First-principles data

When ScZn₃AlO₆ (scandium zinc aluminum oxide) (R3m, rhombohedral) (at 1.5 GPa) is calculated with DFT-PBEsol, the average electron effective mass is 0.33 mₑ.

When MgBa₂B₂O₆ (R-3m, rhombohedral) is calculated with WC, the average electron effective mass is 0.50 mₑ.

When CdSe (cadmium selenide) (R-3m, rhombohedral) (on the lattice of CdTe) is calculated with PBEsol+D3, the average electron effective mass is 0.07 mₑ. As measured, unstrained CdSe (phase not stated) has an electron mass of 0.13 m_e (300 K, zincblende and wurtzite not distinguished).

When Li₂AgAsTe₄ (I-42m, tetragonal) is calculated with DFT (r2SCAN), the average electron effective mass is 0.24 mₑ.